Calculated properties

When the reaction BCl3(g) + H* → BCl2* + HCl(g) (exchange with a surface group; the two bonds swap partners) at a surface Sn atom next to Ge on H-covered Ge(001)-2×1 (2.56 nm² cell) is calculated with r²SCAN+rVV10, the B-Sn bond length of the newly formed bond in the product is 2.25 angstrom.
We ran DFT (LDA) on a rutile TiO2 supercell (16 formula units) with 1 Ga substituting for Ti and 1 Cl for O (lowest arrangement found, stress-free, space group Cm, the ideal rutile cell's axes a ≤ b) (remark: the same calculation in r2SCAN+rVV10 missed its lab check; the rutile cell can't hold a distortion that may lower it; the cell is polar, so this may be a frozen ferroelectric's response; undoped rutile TiO2 comes out much too soft) and found that its frequency of the soft mode polarized along a is 66 cm^-1, its soft-mode frequency ω_s in the b direction is 66 cm^-1, its soft-mode frequency along the c axis is 50 cm^-1, its relative contribution of the soft mode to the lattice dielectric constant along a is 0.18, its relative weight of the soft mode in the phonon part of the permittivity (E ∥ b) is 0.18 and its soft-mode dielectric strength normalised to the sum over all polar phonons (E ∥ c) is 0.68.
We ran PBEsol at r²SCAN's lattice on a complex of tellurium replacing phosphorus and nitrogen replacing phosphorus in gallium(III) phosphide (charge +1, Cs symmetry, local vibrational mode: the highest of 3, mainly a stretch of Ga-N) and found that its ω_harm (64-site cell, 1 k-point) is 497 cm^-1.
When a complex of titanium replacing hafnium and aluminum replacing hafnium in monoclinic hafnium dioxide (charge -1) is calculated with DFT-r2SCAN (remark: such values missed their lab check), the initial-state ΔE_B(O 1s), defective minus perfect crystal, for a single atom 3.0 Å from the defect centre (lower signed value of 2 site types there) is -0.38 eV, the initial-state O 1s core-level binding energy shift relative to the pristine crystal for an atom 3.0 Å from the defect center (higher value of 2 inequivalent site types at that distance) is -0.15 eV, the initial-state shift in O 1s core-electron binding energy (ΔCEBE) from its perfect-crystal value, for a single atom 3.2 Å from the defect center is -0.22 eV, the initial-state shift in O 1s core-electron binding energy (ΔCEBE) from its perfect-crystal value, for a single atom 3.3 Å from the defect center is -0.47 eV, the initial-state shift in O 1s core-electron binding energy (ΔCEBE) from its perfect-crystal value, for a single atom 3.7 Å from the defect center is -0.29 eV and the initial-state shift in O 1s core-electron binding energy (ΔCEBE) from its perfect-crystal value, for a single atom 4.2 Å from the defect center is -0.86 eV.
When cyclo-C(CH3)CH2CH2CH2CH2 adsorbed on Ir(100) is calculated with r²SCAN+rVV10//rev-vdW-DF2 (remark: the same calculation in rev-vdW-DF2 missed its lab check), the formation energy with CH4(g) and H2(g) as reference states is 3.88 eV.
When a single adatom of Co on Ta(110) with one quarter of its top-layer sites taken by Ga is calculated with DFT-PBEsol (remark: not checked against measurements; the added element's arrangement is assumed), the minimum activation energy for surface diffusion by hopping is 1.013 eV and the energy barrier for the exchange mechanism with a surface atom is 0.559 eV.
When Hf0.75Zr0.25O2:Sc (Pca2₁, 12.5% cation-site substitution, 3.12% of O sites vacant for charge balance) (stress-free, one quasi-random Hf21Zr7Sc4O62 cell, uniform polarization reversal with the polar and spacer layers swapping roles) is calculated with DFT (LDA) (remark: not checked against measurements), the ferroelectric switching barrier is 40.8 meV per formula unit, the energy of the polarization-reversed state with respect to the starting state, for a fixed dopant arrangement is 33.2 meV per formula unit and the ½ΔP on switching, c-axis component is 40.9 μC/cm².
We ran harmonic transition-state theory on RPBE//rev-vdW-DF2 on the reaction SiF2* → SiF* + F* on Si-terminated HfSi(210) (axes b < c < a) and found that its log10 of the forward rate constant in s⁻¹ at 200 °C is 10.5, its log10 of the forward rate constant in s⁻¹ at 300 °C is 10.9, its log10 of the forward rate constant in s⁻¹ at 400 °C is 11.2, its log10 of the reverse rate constant in s⁻¹ at 300 °C, per site at unit coverages is 10.6 and its log10 of the reactive sticking probability at 300 °C is 0.0.
When the reaction TiI4* → TiI3* + I* on Al-terminated γ-TiAl(110) precovered with 8.8 H per nm² (1.37 nm² cell) is calculated with optB88-vdW//rev-vdW-DF2 (remark: the same calculation in rev-vdW-DF2 missed its lab check on clean surfaces' barriers; DFT didn't follow the whole path), the forward activation barrier from the adsorbed reactant is 0.16 eV and the transition-state energy referenced to the vapor-phase reactant is -2.63 eV.
We ran HSE06 ΔSCF on r²SCAN+rVV10 geometries on a surface O atom (bonded to Si, and to Fe of the adsorbate; 0.3 Å below the adsorbate-free surface's top heavy atom) beside the adsorbed product of the step O-H* + Fe(iPr-amd)2 → O-Fe(iPr-amd)* + HiPr-amd (iPr-amd = N,N'-diisopropylacetamidinato) on α-cristobalite SiO2(101) with 4.9 single silanols per nm² (coverage 0.61 per nm²) (remark: its lab check passed, but had no case like this; the product may have lower forms) and found that its BE(O 1s) relative to E_vac of the surface prior to adsorption (single-line experimental calibration) is 535.86 eV and its O 1s binding energy shift relative to the substrate peak is -2.09 eV.
We ran r²SCAN with HSE06 band edges on the lithium interstitial in ordered Ga0.25Al0.75P (P-43m, #215) (an ordered alloy) (remark: a lower state may be missing) and found that its highest stable charge q is 1 e and its lowest stable net charge is 0.00 e.
When interstitial O near the interfaces of Hf0.5Zr0.5O2 over SiO2 on Si(001) (0.1 Å into the Si from interface 4, the lower (001) face of Si against SiO2, bonded to 2 Si at charge 0, bonded to 2 Si at charge -2) is calculated with DFT-HSE06 (remark: one site in one model; the defect moves or rebonds away from this site), the total spin moment in charge state -1 is 1 μB, the O–Si bond length, the shortest bond of the O atom, in charge state -1 is 1.609 angstrom, the IAO partial charge on O (charge state -1) is -0.92 e and the highest Hirshfeld atomic spin density, on Si, q = -1 is 0.46 μB.
We ran RPBE//rev-vdW-DF2 on the reaction 1/2 [RhCl(CO)2]2(g) + 1/3 NH3(g) → Rh(s) + 2 CO(g) + 1/6 N2(g) + HCl(g) (remark: this method missed its lab check, putting depositions too far uphill) and found that its electronic energy change of the reaction, ΔE is 1.97 eV, its free energy of reaction, ΔG_r, at 200 °C and a partial pressure of 1 bar for each gas is 0.22 eV, its free energy of reaction, ΔG_r, at 300 °C and a partial pressure of 1 bar for each gas is -0.10 eV and its free energy of reaction, ΔG_r, at 400 °C and a partial pressure of 1 bar for each gas is -0.41 eV.
When interstitial O in amorphous In2O3 (at a site where it rests at charge 0 as a peroxide ion, with O bonded to In at 2.17 Å, In at 2.46 Å, In at 2.46 Å, and O bonded to In at 2.12 Å, In at 2.22 Å) is calculated with DFT-r2SCAN (remark: a learned potential made the glass; not checked against measurements, and a related check on crystals missed; a single hole may be bound too weakly; one site in one model; may include the glass's own relaxation; includes a lasting rearrangement of the glass), the (0/-) CTL below the CBM is 0.58 eV and the (0/-) CTL above the VBM is 0.50 eV.
We ran DFT-r2SCAN on a complex of a native gallium interstitial and calcium replacing gallium in gallium(III) nitride (charge +2) and found that its Bader charge of one Ga atom 1.1 Å from the defect center is 1.54 e, its N Bader charge (mean of 2 atoms, 1.8 Å from defect centre) is -1.63 e, its Bader charge of one N atom 2.4 Å from the defect center is -1.64 e, its Bader charge of one N atom 2.5 Å from the defect center is -1.59 e, its Ga Bader charge (mean of 2 atoms, 3.0 Å from defect centre) is 1.56 e and its Bader charge of one N atom 3.1 Å from the defect center is -1.67 e.
When a surface Si atom (bonded to 3 Ge, and to F of the adsorbate; 2.7 Å below the adsorbate-free surface's top heavy atom) beside reacted ClF3 (split into Cl (on Si) and 3 × F (on Si)) on dimer-reconstructed Si0.5Ge0.5(100) bearing OH on Si and H on Ge in all dimers, in an alternating left-right pattern along the row (coverage 0.82 per nm²) is calculated with PBEsol ΔSCF on r²SCAN+rVV10 geometries (remark: one random arrangement of the alloy; other products may be lower), the BE(Si 2p3/2) relative to E_vac of the surface prior to adsorption (single-line experimental calibration) is 104.74 eV and the Si 2p3/2 binding energy shift relative to the substrate peak is 0.98 eV.
We ran harmonic transition-state theory on RPBE//rev-vdW-DF2 on the reaction HfCp2* → Hf(cyclo[CCHCHCHCH])(Cp)* + H* on Hf/N-terminated HfN(100) and found that its log10 of the forward rate constant in s⁻¹ at 200 °C is 3.8, its log10 of the forward rate constant in s⁻¹ at 300 °C is 5.4, its log10 of the forward rate constant in s⁻¹ at 400 °C is 6.5 and its log10 of the reverse rate constant in s⁻¹ at 300 °C, per site at unit coverages is -2.6.
We ran rev-vdW-DF2 on an ordered monolayer of the aminosilane C10H17NSi (O-H* + R-SiMe2(NMe2) → O-SiMe2R* + HNMe2, R = phenyl) on Si(111), with one OH on each top Si atom (2.23 molecules per nm², 2 per cell) (remark: this kind of calculation missed its lab check; such tilts were far too large) and found that its average tail tilt angle from the surface normal is 46 deg.
We ran binary-encounter-Bethe (BEB) theory on Hartree-Fock orbitals with an ωB97M-V threshold on gaseous GeEt3Cl (name: chlorotriethylgermane) (remark: this method missed its lab check) and found that its maximum total ionisation cross section by electron impact is 23.0 Å².
We ran binary-encounter-Bethe (BEB) theory on G0W0 levels//ωB97X-D3(BJ) on gaseous Si(NMe2)4 (name: tetrakis(dimethylamino)silane) (remark: not checked against measurements) and found that its Maxwellian EII rate coefficient at kT_e = 2 eV is 1.4e-15 m³/s, its Maxwellian EII rate coefficient at kT_e = 3 eV is 9.4e-15 m³/s, its Maxwellian EII rate coefficient at kT_e = 5 eV is 5.5e-14 m³/s and its Maxwellian EII rate coefficient at kT_e = 10 eV is 2.7e-13 m³/s.
When a complex of yttrium replacing hafnium and aluminum replacing hafnium in ordered Hf0.5Zr0.5O2 (Pc, #7) (polar orthorhombic phase, Hf and Zr in alternate (001) planes, charge -1, spin 1/2, about C1 symmetry, nucleus: Zr with 7 O at 2.02 to 2.33 Å, 2.33 Å from the atom with the most spin) is calculated with DD-PBE0 on HSE06 geometries (remark: this charge is never the stable one; the isotropic part is numerically unsure by about 3 MHz; the isotropic part lacks core polarization), the isotropic hyperfine parameter a for zirconium-91 is 4.65 MHz.
When 2H-WSe2 (P63/mmc) containing 2.0×10²¹ cm⁻³ substitutional Sb_Se defects (6.25% of Se sites) (bulk layered crystal, periodic array of neutral dopants, at the undoped r2SCAN+rVV10 lattice, no spin-orbit coupling) is calculated with LAK on r²SCAN+rVV10 geometries (remark: the same calculation in HSE06 missed its lab check), the calculated band gap change of the undoped host at the same hole concentration in a jellium background is 0.001 eV.
We ran DFT-HSE06 on V_O + H near the interface of m-HfO2(001) on amorphous SiO2 (0.2 Å into the monoclinic HfO2 from interface 1) (remark: one site in one model; the defect moves or rebonds away from this site; the passivant doesn't stay bonded at the defect; includes a wider rearrangement of the stack; its depth differs with its charge; not checked against measurements) and found that its passivation reaction energy (negative if exothermic) exchanging atoms with H2 molecules (Fermi level at mid-gap of monoclinic HfO2) is 0.00 eV.
We ran PBE0-D3(BJ)/SMD//B3LYP-D4 on Sn–O bond cleavage in Sn(OH)2F-OSn(OH)3 (a cluster model of SnO2) by HF in aqueous solution (3 further explicit waters, etchant at 1 mol/L, a path on which the metal first binds the new group) (remark: this method missed its lab check; includes the metal's uptake of water; the metal may hold too few waters; forms with a further bridge, which can be much lower, were left out) and found that its G_rel of the intermediate after coordination of a new non-water ligand to the metal and before bond cleavage (25 °C, reference: separated reactants) is -110.3 kJ/mol and its ΔG‡ of the second TS (Sn–O scission with H transfer, 25 °C) measured from the separated reactants is -59.3 kJ/mol.
When the aqueous-phase hydrolysis of the Ti-O linkage by water in the Ti(OH)3-OTi(OH)3 cluster representing TiO2 (6 further explicit waters, in pure water, hydrolysis) is calculated with PBE0-D3(BJ)/SMD//B3LYP-D4 (remark: this method missed its lab check; the change with temperature is unreliable; the metal has fewer neighbors than in many solids, so may react far more easily than its film; the metal may hold too few waters; ωB97M-V's barriers on metals are below measured ones; forms with a further bridge, which can be much lower, were left out), the log10 of the per-bond transition state theory rate in s⁻¹ at 80 °C in pure H2O is 4.7 and the log10 of the per-bond transition state theory rate in s⁻¹ at 160 °C in pure H2O is 3.9.
We ran r²SCAN+rVV10 on cerium-doped ZrO2 in the polar Pca2_1 phase, Ce on 12.5% of cation sites ((001) film at -2% biaxial strain, one quasi-random Zr28Ce4O64 cell, uniform polarization reversal with oxygen crossing the cation planes, through Pbcm) and found that its average anion displacement during polarization switching, measured against the cations is 0.753 angstrom and its effective charge per anion over the polarisation reversal path is -1.98 e.
When GaP (space group F-43m) doped with 7.7×10²⁰ cm⁻³ Te occupying 3.12% of the P sublattice (periodic array of neutral dopants, at the undoped r2SCAN lattice, no spin-orbit coupling) is calculated with TASK on r²SCAN geometries (remark: not checked against measurements; the sampled k-points may miss some valleys), the Fermi level position above the CBM (pristine host, same electron density, compensating jellium) is 0.225 eV.
We ran r²SCAN+rVV10 on a regular Hf-O bond near the interface of orthorhombic Hf0.5Zr0.5O2(100) on amorphous Al2O3 (0.0 Å into the amorphous Al2O3 from interface 1, total charge 0, reaction: among the atoms of Hf-O + H2, a step that breaks Hf-O and H-H and forms Zr-H, Al-H and O-H) (remark: one path at one site in one model; a more direct path may be much lower; more than one step, with one saddle converged; not checked against measurements) and found that its activation barrier in the forward direction is 1.99 eV and its activation energy for the reverse reaction, E_a,r is 1.33 eV.
We ran DFT (LDA) on silicon-doped Hf0.25Zr0.75O2 in the polar Pca2_1 phase, Si on 6.25% of cation sites (stress-free, one quasi-random Zr23Hf7Si2O64 cell, single domain, axis 1 the long one and 3 along the polarization as counted from fluorite) (remark: not checked against measurements; a more distorted form of the stress-free polar phase is lower) and found that its C11 is 342 GPa, its C22 is 380 GPa, its C33 is 381 GPa, its C23 is 139 GPa, its C13 is 117 GPa and its C12 is 142 GPa.
We ran r²SCAN on r²SCAN+rVV10 geometries on a surface Co atom (bonded to 7 Si, and to P of the adsorbate; 0.2 Å below the adsorbate-free surface's top heavy atom) beside intact adsorbed PCl3 on pristine CoSi2(111) terminated by a complete Si–Co–Si triple layer (coverage 0.91 per nm²) (remark: at best metastable, as a reacted form is lower) and found that its Co Bader charge (ground state) is -0.74 e and its net Bader charge of the core-ionized cobalt atom, core-hole charge included is -0.53 e.
When wurtzite Zn0.67Mg0.33O doped with 16.7% Ca on the cation sites (stress-free, one quasi-random Zn24Mg16Ca8O48 cell, uniform polarization reversal through the layered hexagonal structure) is calculated with DFT-PBEsol (remark: the same calculation in r2SCAN+rVV10 missed its lab check; probably an upper bound; real films switch at far lower fields), the intrinsic coercive field from the maximum slope of the switching path, forward is 7.4 MV/cm and the intrinsic coercive field from the maximum slope of the switching path, backward is 8.0 MV/cm.
When a complex of nitrogen replacing oxygen and silver replacing zinc in zinc(II) oxide (charge +2, spin 1, about Cs symmetry, nucleus: O with 4 Zn at 1.91 to 2.06 Å, 4.68 Å from the atom with the most spin) is calculated with DD-PBE0 on HSE06 geometries, the Fermi contact hyperfine coupling a_iso of ¹⁷O is 2.40 MHz, the anisotropic part b of the ¹⁷O hyperfine interaction (A∥ = a_iso + 2b) is 0.73 MHz and the integrated spin magnetization in the atom's Voronoi volume is -0.008 electrons.